First-principles data

Q: What does r2SCAN + T-matrix and Boltzmann transport give for Ge_Ga in corundum-type Ga2O3 (q = +1, without phonon-carrier scattering, orientational average) (remark: this method missed its lab check on dopants that give free carriers; the defect's scattering is probably a little low)?
A: The lattice thermal conductivity at 300 K (1e17 defects/cm³) is 16.3 W/(m K), the lattice thermal conductivity at 300 K (1e18 defects/cm³) is 16.3 W/(m K), the lattice thermal conductivity at 300 K (1e19 defects/cm³) is 16.3 W/(m K), the lattice thermal conductivity at 300 K (1e20 defects/cm³) is 16.1 W/(m K) and the lattice thermal conductivity at 300 K (1e21 defects/cm³) is 14.3 W/(m K).

Task: estimate the PBEsol (partly with r2SCAN force constants) + T-matrix and Boltzmann transport result for Co_C in beta-SiC (charge state +1, Co relaxed off-center, resembling an interstitial–vacancy pair, free-carrier scattering neglected) (remark: the same calculation in r2SCAN missed its lab check on dopants that give free carriers; the defect's scattering is probably a little low; may not be converged in the phonon mesh; rough, as it's largely extrapolated to long waves; from a small supercell, whose images affect the defect strongly; rough, as a distortion around the defect is nearly unstable).
Answer: lattice thermal conductivity at 300 K (1e21 defects/cm³) 32.1 W/(m K)

Task: estimate the r2SCAN + T-matrix and Boltzmann transport result for F on As's site in cubic BAs (F-43m) (charge -1, 1 unpaired electron, F relaxed off the site, no free-carrier scattering) (remark: this method missed its lab check on dopants that give free carriers; leaves out scattering by the defect's spin or reorientation).
Answer: lattice thermal conductivity at 300 K (1e17 defects/cm³) 1400 W/(m K), lattice thermal conductivity at 300 K (1e18 defects/cm³) 1080 W/(m K), lattice thermal conductivity at 300 K (1e19 defects/cm³) 397 W/(m K) and lattice thermal conductivity at 300 K (1e20 defects/cm³) 105 W/(m K)

Task: estimate the r2SCAN + T-matrix and Boltzmann transport result for Nb_Si in diamond cubic Si (#227) (charge state -1, 2 unpaired electrons, free-carrier scattering neglected, defect concentration 1 × 10²⁰ cm⁻³) (remark: this method missed its lab check on dopants that give free carriers; leaves out scattering by the defect's spin or reorientation).
Answer: lattice thermal conductivity at 300 K (free paths limited by boundaries to 20 nm) 12.6 W/(m K), lattice thermal conductivity at 300 K (free paths limited by boundaries to 100 nm) 23.2 W/(m K) and lattice thermal conductivity at 300 K (free paths limited by boundaries to 1000 nm) 35.4 W/(m K)

Task: estimate the HSE06 (partly with r2SCAN force constants) + T-matrix and Boltzmann transport result for Ba_Al in alpha-Al2O3 (#167) (1×10²⁰ cm⁻³ defects in the -1 charge state, Ba displaced from the lattice site on relaxation, without phonon–carrier scattering) (remark: the same calculation in r2SCAN missed its lab check on dopants that give free carriers; the defect's scattering is probably a little low).
Answer: lattice thermal conductivity at 300 K (perpendicular to c) 24.3 W/(m K) and lattice thermal conductivity at 300 K (along c) 25.4 W/(m K)

Task: estimate the PBEsol (partly with r2SCAN force constants) + T-matrix and Boltzmann transport result for V on C's site in C (Fd-3m) (charge -1, 2 unpaired electrons, no free-carrier scattering, 1e20 defects/cm³) (remark: the same calculation in r2SCAN missed its lab check on dopants that give free carriers; leaves out scattering by the defect's spin or reorientation; from a small supercell, whose images affect the defect strongly).
Answer: lattice thermal conductivity at 300 K (with only the defect's mass change) 715 W/(m K) and lattice thermal conductivity at 300 K (with only the defect's force-constant change) 686 W/(m K)

Q: What does r2SCAN + T-matrix and Boltzmann transport give for P_Hf in monoclinic HfO2 (#14) (defect charge +1, P in a relaxed off-site position, scattering by free carriers excluded, 1e20 defects per cm³, mean over crystal directions) (remark: this method missed its lab check on dopants that give free carriers; the host's anharmonic force constants fit less well than usual)?
A: The lattice thermal conductivity at 300 K (with only the defect's mass change) is 12.2 W/(m K).

Q: What does HSE06 (partly with r2SCAN force constants) + T-matrix and Boltzmann transport give for Mg_Be in bromellite (BeO) (1E20 defects/cc, defect charge -2, free-carrier scattering off) (remark: the same calculation in r2SCAN missed its lab check on dopants that give free carriers; the defect's scattering is probably a little low)?
A: The lattice thermal conductivity at 300 K (perpendicular to c) is 87.3 W/(m K) and the lattice thermal conductivity at 300 K (along c) is 103 W/(m K).

Task: estimate the r2SCAN + T-matrix and Boltzmann transport result for Be_Ga in zinc-blende GaAs (q = -1, no scattering by free electrons or holes) (remark: this method missed its lab check on dopants that give free carriers; the defect's scattering is probably a little low).
Answer: lattice thermal conductivity at 300 K (1e17 defects/cm³) 42.6 W/(m K), lattice thermal conductivity at 300 K (1e18 defects/cm³) 42.4 W/(m K), lattice thermal conductivity at 300 K (1e19 defects/cm³) 41.0 W/(m K), lattice thermal conductivity at 300 K (1e20 defects/cm³) 33.0 W/(m K) and lattice thermal conductivity at 300 K (1e21 defects/cm³) 17.4 W/(m K)

Task: estimate the r2SCAN + T-matrix and Boltzmann transport result for Pt on Si's site in zinc-blende GeSi (F-43m) (ordered model, neutral) (remark: this method missed its lab check; may not be converged in the phonon mesh; rough, as its electronic state depends on the k-points; the real, disordered material conducts heat much less well; rough, as an atom is too loosely held to be harmonic).
Answer: lattice thermal conductivity at 300 K (1e17 defects/cm³) 123 W/(m K), lattice thermal conductivity at 300 K (1e18 defects/cm³) 103 W/(m K), lattice thermal conductivity at 300 K (1e19 defects/cm³) 57.8 W/(m K), lattice thermal conductivity at 300 K (1e20 defects/cm³) 16.9 W/(m K) and lattice thermal conductivity at 300 K (1e21 defects/cm³) 2.90 W/(m K)

Task: estimate the r2SCAN + T-matrix and Boltzmann transport result for Ta_Sn in rutile SnO2 (#136) (defects of charge +1 at 1×10²⁰ cm⁻³, no scattering by free electrons or holes, mean over crystal directions) (remark: this method missed its lab check on dopants that give free carriers; the defect's scattering is probably a little low).
Answer: lattice thermal conductivity at 300 K (with only the defect's force-constant change) 41.7 W/(m K)

Q: What does HSE06 (partly with r2SCAN force constants) + T-matrix and Boltzmann transport give for oxygen vacancies in rhombohedral GaInZnO4 (#160) (ordered model, O site with 3 Ga and 1 Zn nearest neighbors, neutral defect density 1e20 cm⁻³) (remark: the same calculation in r2SCAN missed its lab check; the real, disordered material conducts heat much less well; a lower structure may have been missed; this charge state may not be the stable one)?
A: The lattice thermal conductivity at 300 K (perpendicular to c) is 23.3 W/(m K) and the lattice thermal conductivity at 300 K (along c) is 18.1 W/(m K).

Q: What does HSE06 (partly with r2SCAN force constants) + T-matrix and Boltzmann transport give for Ni_i in wurtzite AlN (q = +2, S = 2/2, n_def = 1×10²⁰ cm⁻³, without phonon–carrier scattering, orientational average) (remark: the same calculation in r2SCAN missed its lab check on dopants that give free carriers; the defect's scattering is probably a little low; leaves out scattering by the defect's spin or reorientation)?
A: The lattice thermal conductivity at 300 K (with only the defect's force-constant change, as if it had no mass) is 217 W/(m K).

Q: What does HSE06 (partly with r2SCAN force constants) + T-matrix and Boltzmann transport give for Cu_Al in zinc-blende AlP (1E20 defects/cc, defect charge -2, free-carrier scattering off) (remark: the same calculation in r2SCAN missed its lab check on dopants that give free carriers; the defect's scattering is probably a little low)?
A: The lattice thermal conductivity at 300 K (with only the defect's force-constant change) is 73.3 W/(m K).

Q: What does r2SCAN + T-matrix and Boltzmann transport give for Sb_B in zinc-blende BP (#216) (1E20 defects/cc, defect charge +2, free-carrier scattering off) (remark: this method missed its lab check on dopants that give free carriers)?
A: The lattice thermal conductivity at 300 K (with only the defect's mass change) is 136 W/(m K) and the lattice thermal conductivity at 300 K (with only the defect's force-constant change) is 280 W/(m K).

Q: What does HSE06 (partly with r2SCAN force constants) + T-matrix and Boltzmann transport give for Fe_In in zinc-blende InP (charge q = 0, 2S = 5, n_def = 1×10²⁰ cm⁻³) (remark: the same calculation in r2SCAN missed its lab check; leaves out scattering by the defect's spin or reorientation)?
A: The lattice thermal conductivity at 300 K (with only the defect's mass change) is 46.2 W/(m K) and the lattice thermal conductivity at 300 K (with only the defect's force-constant change) is 55.0 W/(m K).

Q: What does HSE06 (partly with r2SCAN force constants) + T-matrix and Boltzmann transport give for Sb on Ga's site in wurtzite GaN (P63mc) (neutral, averaged over directions) (remark: the same calculation in r2SCAN missed its lab check)?
A: The lattice thermal conductivity at 300 K (1e17 defects/cm³) is 237 W/(m K), the lattice thermal conductivity at 300 K (1e18 defects/cm³) is 229 W/(m K), the lattice thermal conductivity at 300 K (1e19 defects/cm³) is 185 W/(m K), the lattice thermal conductivity at 300 K (1e20 defects/cm³) is 91.8 W/(m K) and the lattice thermal conductivity at 300 K (1e21 defects/cm³) is 32.5 W/(m K).

Task: estimate the r2SCAN + T-matrix and Boltzmann transport result for Ge_B in cubic BN (#216) (q = +1, no scattering by free electrons or holes) (remark: this method missed its lab check on dopants that give free carriers; the defect's scattering is probably a little low).
Answer: lattice thermal conductivity at 300 K (1e17 defects/cm³) 810 W/(m K), lattice thermal conductivity at 300 K (1e18 defects/cm³) 781 W/(m K), lattice thermal conductivity at 300 K (1e19 defects/cm³) 644 W/(m K), lattice thermal conductivity at 300 K (1e20 defects/cm³) 348 W/(m K) and lattice thermal conductivity at 300 K (1e21 defects/cm³) 110 W/(m K)

Task: estimate the HSE06 (partly with r2SCAN force constants) + T-matrix and Boltzmann transport result for Zr_Al in B3 AlAs (q = +1, no scattering by free electrons or holes) (remark: the same calculation in r2SCAN missed its lab check on dopants that give free carriers; the defect's scattering is probably a little low).
Answer: lattice thermal conductivity at 300 K (1e17 defects/cm³) 99.5 W/(m K), lattice thermal conductivity at 300 K (1e18 defects/cm³) 94.7 W/(m K), lattice thermal conductivity at 300 K (1e19 defects/cm³) 71.4 W/(m K), lattice thermal conductivity at 300 K (1e20 defects/cm³) 32.5 W/(m K) and lattice thermal conductivity at 300 K (1e21 defects/cm³) 11.2 W/(m K)

Task: estimate the HSE06 (partly with r2SCAN force constants) + T-matrix and Boltzmann transport result for Fe_Si in beta-Si3N4 (q = -2, S = 4/2, n_def = 1×10²⁰ cm⁻³, without phonon–carrier scattering, orientational average) (remark: the same calculation in r2SCAN missed its lab check on dopants that give free carriers; the defect's scattering is probably a little low; leaves out scattering by the defect's spin or reorientation; may not be converged in the phonon mesh; this method makes the pure crystal's conductivity far too high).
Answer: lattice thermal conductivity at 300 K (free paths limited by boundaries to 20 nm) 16.1 W/(m K), lattice thermal conductivity at 300 K (free paths limited by boundaries to 100 nm) 27.6 W/(m K) and lattice thermal conductivity at 300 K (free paths limited by boundaries to 1000 nm) 43.5 W/(m K)

Task: estimate the PBEsol (partly with r2SCAN force constants) + T-matrix and Boltzmann transport result for Te_Sb in cubic AlSb (1E20 defects/cc, defect charge +1, free-carrier scattering off) (remark: the same calculation in r2SCAN missed its lab check on dopants that give free carriers).
Answer: lattice thermal conductivity at 300 K (with only the defect's mass change) 40.6 W/(m K)